The neutral oxygen vacancy (next to 2 Zr) in ordered Hf₀.₅Zr₀.₅O₂ [No. 115] (24-atom cell, from the pure elements) was studied in SCAN (remark: doubtful: it includes the strain energy of another functional's geometry), where its formation enthalpy equals 6.54 eV.
Within DFT (PBEsol), ordered Ta₀.₂₅Nb₀.₇₅Ru (010) [No. 65] (17.8 Å film) is found to have a mean NN distance of 2.629 Å, a film thickness t from the outermost nuclear positions of 16.95 Å and a closest atom–atom distance of 2.556 Å.